Calculated properties

With optB88-vdW, we obtain for an I substitutional on Te (site 1 of 4) in ordered Hf0.5Zr0.5TaTe4 (No. 164) (1 in 24) (remark: doubtful: it includes the strain energy of another functional's geometry) a ΔE_sub of -0.5 eV.
With r2SCAN, we obtain for an Al substitutional on Cr (4-fold site) in Cr23C6 (No. 225) (1 in 23) a ΔE_sub of -0.2 eV.
Calculations on Ge substituting for P in Mg2Si2PAs3 (C2) (1 in 4) with HSE06 (remark: doubtful: it includes the strain energy of another functional's geometry) yield a ΔE_sub of 1.9 eV.
Calculations on a Ga substitutional on Al in Nb6PtAl (No. 200) (1 in 4) with PET-MAD-S 1.6 (machine-learned potential) yield a ΔE_sub of 0.0 eV.
Calculations on a Sc substitutional on Hf in HfMoGe (No. 157) (1 in 9) with r²SCAN+SOC (remark: doubtful: it includes the strain energy of another functional's geometry) yield a ΔE_sub of 0.2 eV.
Calculations on an Al substitutional on Ni in Co2NiAg (No. 123) (1 in 8) with PBEsol (remark: doubtful) yield a ΔE_sub of -1.0 eV.
With HSE06, we obtain for an I substitutional on S in TiS (No. 187) (1 in 27) a ΔE_sub of 4.1 eV.
With LDA, we obtain for a P substitutional on B in hexagonal TiB2 (1 in 16) (remark: doubtful: it includes the strain energy of another functional's geometry) a ΔE_sub of 2.4 eV.
With MACE-MPA-0 (machine-learned potential), we obtain for a Ti substitutional on Sc in ScIn2N3 (No. 164) (1 in 4) a ΔE_sub of 1.0 eV.
Calculations on a Pt substitutional on Al in RuAl2 (No. 139) (1 in 18) with HSE06 (remark: doubtful: it includes the strain energy of another functional's geometry) yield a ΔE_sub of 0.7 eV.
Calculations on a Ge substitutional on Si in ZrPdSi (No. 62) (1 in 8) with r²SCAN+SOC yield a ΔE_sub of 0.3 eV.
With PET-OMat-S (machine-learned potential), we obtain for Sb substituting for Se (next to 3 W) in TaW3S4Se4 (Pmm2) (1 in 8) (remark: doubtful: it includes the strain energy of another functional's geometry) a ΔE_sub of 1.6 eV.
Calculations on an Ir substitutional on Zn in stannite-type Cu2ZnGeS4 (1 in 4) with HSE06 (remark: doubtful: it includes the strain energy of another functional's geometry) yield a ΔE_sub of 3.3 eV.
With r2SCAN, we obtain for S substituting for O (site 1 of 3) in LiBa5Nb4O15 (R-3m) (1 in 15) a ΔE_sub of 3.7 eV.
Calculations on a H substitutional on O (site 2 of 5) in Li4MoO5 (No. 2) (1 in 20) with r²SCAN+D3(BJ)-ATM yield a ΔE_sub of 4.0 eV.
With HSE06, we obtain for a C substitutional on N (next to 5 In and 1 Sc) in ordered Sc0.5In0.5N (No. 51) (1 in 16) a ΔE_sub of 3.5 eV.
Calculations on Mg substituting for In in InGa4AlP6 (C2) (1 in 4) with HSE06 yield a ΔE_sub of 0.7 eV.
Calculations on a Sb substitutional on Te (site 4 of 5) in HfSeTe (No. 8) (1 in 10) with TM (remark: doubtful: it includes the strain energy of another functional's geometry) yield a ΔE_sub of 1.4 eV.
Calculations on a Gd substitutional on Ti in rock-salt TiN (1 in 16) with PBEsol yield a ΔE_sub of 2.0 eV.
With PBEsol, we obtain for a Si substitutional on Ge in GeBiTe3 (No. 2) (1 in 6) a ΔE_sub of 0.4 eV.
Calculations on a P substitutional on As (3-fold site) in MoNiAs (No. 189) (1 in 9) with r2SCAN yield a ΔE_sub of -1.1 eV.
With PBEsol, we obtain for Rh substituting for Sb (site 1 of 2) in hexagonal GeSb4Te7 (P-3m1) (1 in 12) (remark: doubtful: it includes the strain energy of another functional's geometry) a ΔE_sub of 0.3 eV.
With SevenNet-l3i5 (machine-learned potential), we obtain for a F substitutional on O (4-fold site) in KNaGdTaO5 (No. 129) (1 in 20) a ΔE_sub of 0.1 eV.
Calculations on a Hg substitutional on Ga (site 3 of 4) in Ga4Al3N5P2 (No. 8) (1 in 8) with optB86b-vdW (remark: doubtful: it includes the strain energy of another functional's geometry) yield a ΔE_sub of 3.3 eV.